According to r2SCAN+rVV10, a free-standing (001) film of 6 cation layers cut from β (C2/m) Ga2O3 (indexed on a 12.2 × 3.0 × 5.8 Å cell, 2×1 cell, with 4 HF taken up on each face per 37 Å² cell) (remark: the same calculation in HSE06 missed its lab check; some molecules are loosely bound and turn easily; sensitive to the arrangement of H; the k-mesh can miss a band edge) has an average bulk-referenced IP of the two surfaces of 9.47 eV. At the r2SCAN+rVV10 level, a free-standing (100) film of 6 cation layers cut from antipolar orthorhombic (Pbca) ZrO2 (indexed on a 10.1 × 5.3 × 5.1 Å cell, with 2 NH3 taken up on each face per 27 Å² cell) (remark: the same calculation in HSE06 missed its lab check; sensitive to the arrangement of H; the k-mesh can miss a band edge) shows an average bulk-referenced IP of the two surfaces of 4.65 eV.